near-interface arsenic vacancy in the Al₂O₃/Ga-terminated GaAs(001) stack, GaAs side, 1.7 Å from interface 1, i.e. the upper (001) face of GaAs with cation termination meeting Al₂O₃ by HISS (remark: one site in one model; one charge is only metastable; the defect moves or rebonds away from this site; includes a wider rearrangement of the stack; the same calculation in HSE06 missed its lab check) => transition level above valence band of GaAs (+3/+2) -0.42 eV, transition level above valence band of GaAs (-1/-2) 1.76 eV